Task: estimate the r²SCAN+rVV10 result for Sc-doped layered hexagonal GaN (25% of cation sites, layers held flat) (clamped to the wurtzite phase's (0001) plane at +1% biaxial strain, one quasi-random Ga36Sc12N48 cell).
Answer: effective coordination number of gallium 3.2, mean bond length at Ga sites 1.884 angstrom, effective coordination number of scandium 4.1, mean bond length at Sc sites 2.062 angstrom, effective coordination number of nitrogen 3.3 and mean bond length at N sites 1.918 angstrom

Task: estimate the HSE06 on r²SCAN geometries result for a Ga atom (bonded to 4 O at 1.80 to 1.91 Å) in low-density amorphous InGaZnO4 (5.24 g/cm³) (defect-free, quenched sample 4) (remark: such values missed their lab check; a learned potential made the glass).
Answer: ⁷¹Ga NMR quadrupolar coupling parameter C_Q 18.8 MHz

Task: estimate the transition-state theory on rev-vdW-DF2//r²SCAN+rVV10 result for the reaction [C2H3O2]* + AlMe3 → Me* + [C2H3O2]AlMe2* (AlMe3 = trimethylaluminium) at a full inhibitor layer of acetic acid (bound by AcOH → C2H3O2* + ½ H2; 6.7 per nm²) on clean (111) facet of Cu (1.48 nm² cell, gas at 10 Pa) (remark: not checked against measurements; from a constrained structure, not a true saddle; the product can fall back, so it assumes a further step that takes 1 s; the top may be a constrained point on the way into the layer; with estimated vibrations).
Answer: log10 of the net rate per site in s⁻¹ at 150 °C, ignoring competing reactions -2.4, log10 of the net rate per site in s⁻¹ at 250 °C, ignoring competing reactions -2.0 and log10 of the net rate per site in s⁻¹ at 350 °C, ignoring competing reactions -2.3

Q: What does harmonic transition-state theory on rev-vdW-DF2 give for *CH3OH → *CH3 + *OH on the Al-terminated (100) facet of RuAl (remark: this method missed its lab check on barriers; a structure isn't fully relaxed)?
A: The log10 of the forward rate constant in s⁻¹ at 200 °C is 5.9, the log10 of the forward rate constant in s⁻¹ at 300 °C is 7.4, the log10 of the forward rate constant in s⁻¹ at 400 °C is 8.5, the log10(k_rev/s⁻¹) at 300 °C, per site at unit coverages is -8.5 and the log₁₀ of the surface reaction probability per collision from the gas phase at 300 °C is -2.5.

Task: estimate the ωB97M-V//ωB97X-D3(BJ) result for the gas-phase dissociation MoCl(NMe2)⁺ → Mo(NMe2) + Cl⁺ (remark: not checked against measurements).
Answer: 0 K dissociation energy 10.67 eV

Q: What does HSE give for an Au atom occupying a Zr lattice site in monoclinic zirconium(IV) oxide (P21/c) (in its lowest form at each charge) (remark: not checked against measurements)?
A: The minimum eigenvalue of the elastic dipole tensor P(q = -1), electron chemical potential at the VBM (positive for a defect that expands the host) is 0.5 eV, the P_2 (principal elastic dipole components ordered P_1 ≤ P_2 ≤ P_3, positive = expansive), q = -1, E_F = E_VBM is 6.1 eV and the largest eigenvalue of the defect force-dipole tensor at charge -1, with the Fermi level at the valence band edge (positive when the defect expands the lattice) is 12.5 eV.

Q: What does r²SCAN-D4//PBE0-D3(BJ) give for the gas-phase reaction Al(C2H5)2(dmap) → AlH(C2H5)(dmap) + C2H4 (dmap: 1-dimethylamino-2-propoxide) (remark: the same calculation in ωB97M-V missed its lab check)?
A: The enthalpy change for the reaction at 298 K is 124.0 kJ mol⁻¹.

Task: estimate the r²SCAN ΔSCF on HSE06 geometries result for an added W atom (bonded to 6 O at 1.74 to 2.60 Å; 6.7 Å into the amorphous InGaZnO4 from the interface) at W on Ga's site with added H (charge +4; 5.9 Å into the amorphous InGaZnO4 from the interface) in a stack of amorphous SiO2 on amorphous InGaZnO4 (model 2) (remark: atoms' shifts narrowly missed their lab check; one small model of the interface; includes a wider rearrangement of the stack).
Answer: energy of the W 4f7/2 core level below the valence band maximum (VBM) of amorphous InGaZnO4, calibrated to a single measured line 33.50 eV

Q: What does ωB97M-V/SMD//B3LYP-D4 give for the aqueous cleavage of the Si-Si bond of SiH3-SiH3 (a cluster model of silicon) by HF with H3O⁺ (3 further explicit waters, etchant at 1 mol/L, its parts already together, direct path with no adduct) (remark: this method missed its lab check)?
A: The gas-phase electronic contribution to the activation free energy at 25 °C is 181.2 kJ mol⁻¹, the solvation contribution to the Gibbs free energy of activation (implicit solvent, 25 °C) is -102.4 kJ mol⁻¹, the ZPE correction to the activation free energy at 25 °C is 9.7 kJ mol⁻¹, the thermal enthalpy correction to ΔG‡ (excluding ZPE) at 25 °C is 0.8 kJ mol⁻¹ and the ΔG‡ − ΔH‡ at 25 °C (entropic term, −TΔS‡) is 45.2 kJ mol⁻¹.

Task: estimate the r²SCAN result for a Ru atom occupying a W lattice site in tungsten silicide (I4/mmm) (rich limits set by the pure elements or spontaneous vacancies, ignoring other compounds) (remark: not checked against measurements; may not be converged with the cell's size).
Answer: defect formation energy of dissolved Ru, W-rich chemical potentials, bulk Ru reference 0.38 eV and defect formation energy of dissolved Ru, Si-rich chemical potentials, bulk Ru reference -0.56 eV

Task: estimate the TASK result for a Si dangling bond (backed by two N and one O) near the interface of Si4O5N2 on Si(001) (1.9 Å into the amorphous Si4O5N2 from interface 1) (remark: one site in one model; one charge is only metastable; the same calculation in HSE06 missed its lab check).
Answer: ε(0/-1) − E_VBM, Si 1.59 eV

Q: What does rev-vdW-DF2 give for one Ga atom on suspended single-layer 1H-TaS2 with two vertically aligned S vacancies, one per face (remark: the same calculation in r2SCAN+rVV10 missed its lab check)?
A: The E_ads at the most favorable site, referenced to the isolated atom, positive for binding is 2.92 eV, the E_TS − E_free atom for penetration through the sheet is -1.71 eV, the energy of the Ga atom at its global minimum site, bulk Ga as reference is -0.26 eV, the energy relative to bulk Ga at the transition state for passing through is 0.95 eV, the energy at the most stable site relative to an adatom on the pristine sheet is 0.31 eV and the saddle-point energy for permeation through the sheet, relative to an adatom on the pristine sheet is 1.53 eV.

Q: What does PBE0-D3(BJ)//ωB97X-D3(BJ) give for MoO2Br2 + SiH4 → MoH(O)(SiH3O)Br2 (addition, gas phase) (remark: not checked against measurements)?
A: The activation enthalpy at 298 K relative to the separated reactants on the singlet surface is 74.1 kJ mol⁻¹.

Q: What does GGA-PBEsol give for Hf0.5Zr0.5O2 in the tetragonal P42/nmc phase (clamped to the polar phase's (101) plane at -1% biaxial strain, in its own lowest orientation, one quasi-random Hf16Zr16O64 cell) (remark: not checked against measurements)?
A: The shortest cell edge in the pseudocubic setting is 4.984 angstrom, the intermediate pseudocubic lattice constant is 5.073 angstrom and the maximum pseudocubic lattice parameter is 5.183 angstrom.

Task: estimate the r²SCAN+rVV10 result for Ti(NMe2)4 adsorbed on a free sheet of graphene (coverage 0.77 per nm², intact) (remark: not checked against measurements).
Answer: adsorption energy E_ads (negative = exothermic) -0.66 eV

Task: estimate the PBE0-D3(BJ)//ωB97X-D3(BJ) result for the Ta(C2H5)I4···Zn(C2H5)I product complex formed by gas-phase ligand exchange between TaI5 and Zn(C2H5)2 (singlet) (remark: not checked against measurements).
Answer: enthalpy change from the free reactants at 298 K -122.9 kJ mol⁻¹

Q: What does r²SCAN give for SrNb4O6 (P4/mmm) (r2SCAN structure)?
A: The ⟨v_F⟩ is 4.99 ×10⁵ m/s.

Q: What does RPBE give for the Cr–vacancy pair in fcc iridium (in the lowest form on its migration path) (remark: a rival form or path lies close; the same calculation in PBEsol missed its lab check)?
A: The lowest eigenvalue of the elastic dipole tensor (positive for lattice expansion) is -16.2 eV, the intermediate eigenvalue of the elastic dipole tensor (positive for lattice expansion) is -16.2 eV and the highest principal component of the elastic dipole tensor, P_max (positive for expansion of the host) is -15.6 eV.

Q: What does ωB97M-V//ωB97X-D3(BJ) give for gaseous BBr2(OMe2) (name: dibromo(dimethyl ether)boron) (remark: not checked against measurements)?
A: The ionization energy (adiabatic) is 5.19 eV.

Task: estimate the rev-vdW-DF2//r²SCAN+rVV10 result for initially bare CoSi2(111), ending in a Si-Co-Si trilayer, after adsorbing 12.8 H per nm² (1.10 nm² cell).
Answer: WF 4.82 eV and ΔΦ relative to the unmodified surface -0.48 eV

Q: What does PBE0-D3(BJ)//ωB97X-D3(BJ) give for the gas-phase dissociative electron attachment e⁻ + AlMe2(NEtMe) → AlMe2⁻ + NEtMe (remark: not checked against measurements)?
A: The reaction threshold energy from thermochemistry at 0 K is 3.04 eV.

Task: estimate the HISS result for a substitutional nitrogen impurity (N_O) in amorphous In-Ga-Zn-O of composition In:Ga:Zn = 1:2:1 (at an O site originally bonded to Ga at 1.84 Å, Zn at 1.88 Å, Ga at 1.88 Å) (remark: a learned potential made the glass; not checked against measurements, and a related check on crystals missed; one site in one model; may include the glass's own relaxation).
Answer: (+/−) CTL below the CBM 0.92 eV and (+/−) CTL above the VBM 2.90 eV

Q: What does r²SCAN+rVV10//rev-vdW-DF2 give for the elementary step C2H5* + * → CH3CH* + H* on Ru(10-15) (remark: the same calculation in rev-vdW-DF2 missed its lab check)?
A: The activation barrier relative to the adsorbed reactant is 0.48 eV.

Q: What does r²SCAN on HSE06 geometries give for an Y atom occupying a Hf lattice site in monoclinic hafnium(IV) oxide (charge +1, spin 1, about C1 symmetry, nucleus: Hf with 7 O at 2.04 to 2.18 Å, 3.82 Å from the atom with the most spin) (remark: a lower, rearranged state exists; the isotropic part lacks core polarization)?
A: The ¹⁷⁷Hf isotropic hyperfine parameter a_iso is -11.8 MHz and the ¹⁷⁷Hf dipolar HFC A_dip (A∥ = A_iso + 2A_dip) is 0.31 MHz.

Q: What does GGA-PBEsol give for the Σ31 (7-32)[11-2] symmetric tilt grain boundary in fcc Al (remark: the same calculation in r2SCAN missed its lab check)?
A: The grain boundary energy is 0.477 J m-2.

Task: estimate the ωB97M-V//ωB97X-D3(BJ) result for the gas-phase dissociative ionization e⁻ + ZrCpMe2 → ZrMe2⁺ + Cp + 2 e⁻ (remark: not checked against measurements).
Answer: reaction threshold energy from thermochemistry at 0 K 10.74 eV

Q: What does r²SCAN with a full core hole give for an O atom (neighbours Zn at 2.00 Å (which has 3 O), In at 2.09 Å (5 O), Zn at 2.17 Å (5 O), Zn at 2.19 Å (4 O); 2.9 Å from the defect) at an O vacancy (charge 0; the missing O was bonded to 2 In and 2 Zn; nearest metals In at 1.6 Å, Zn at 1.8 Å, Zn at 2.1 Å, In at 2.3 Å and Ga at 3.7 Å) in a-In–Ga–Zn–O with cation ratio In:Ga:Zn = 5:1:6 (1 eV broadening, energy scale calibrated to ZnO's measured peak) (remark: such values missed their lab check; a learned potential made the glass)?
A: The O K-edge XANES peak energy (peak 5 of 5) is 546.3 eV.

Task: estimate the r²SCAN-D4//ωB97X-D3(BJ) result for dissociative ionization of gas-phase NbOF by electron impact to give NbF⁺ + O + 2e⁻ (remark: not checked against measurements).
Answer: reaction threshold energy from thermochemistry at 0 K 14.95 eV

Q: What does r²SCAN give for an O vacancy with added H near the interface of SiO2 on the polar faces of 4H-SiC (0.9 Å into the amorphous SiO2 from interface 1, the Si face, (0001), of 4H-SiC against SiO2) (remark: one site in one model; the passivant doesn't stay bonded at the defect; not checked against measurements)?
A: The binding energy (positive if bound) relative to interstitial H 4.1 Å into the amorphous SiO2 (Fermi level at mid-gap of 4H-SiC) is 1.25 eV and the binding energy (positive if bound) relative to interstitial H 4.1 Å into the amorphous SiO2 (Fermi level at the CBM of 4H-SiC) is 1.55 eV.

Task: estimate the r²SCAN result for InGaZnO4 (R3m) with Zr on 6.25% of the Ga sites (7.7×10²⁰ cm⁻³) (crystal with Ga and Zn in separate layers, periodic array of neutral dopants, at the undoped r2SCAN lattice, no spin-orbit coupling) (remark: not checked against measurements).
Answer: rms electron–impurity matrix element times supercell volume at momentum transfer 0.60 Å⁻¹, 1.09 eV from the band edge 38 eV Å³

Task: estimate the ωB97M-V/C-PCM//B3LYP-D4 result for the aqueous cleavage of the Ge-N bond of Ge(OH)3-NHGe(OH)3 (a cluster model of the oxidised surface of a nitride of Ge) by H2O2 (keeping its O-O bond) (3 further explicit waters, etchant at 1 mol/L, associative path) (remark: this method missed its lab check; the change with temperature is unreliable).
Answer: lg(k/s⁻¹) per bond from Eyring theory at 80 °C and c(etchant) = 1 mol/L 1.7

Task: estimate the HSE06-D3(BJ)//r²SCAN+rVV10 result for the reaction O-H* + B2H6 → O-B2H5* + H2 on amorphous Al2O3 with 7.2 OH per nm² (1.11 nm² cell) (remark: r2SCAN+rVV10 missed its lab check on barriers; a higher saddle may lie on the way; includes a surface proton's move; one patch of a glass that a learned potential made; other bonds change too; the slab has a lower form).
Answer: activation energy from the adsorbed state 0.91 eV